Simulation summary

According to rev-vdW-DF2, cyclo-C(C)CHCHCHCHCH adsorbed on Mo(110) has a nearest-neighbour C_ads–Mo_surf distance of 2.10 angstrom and a max. C-C bond length (adsorbate) of 1.47 angstrom.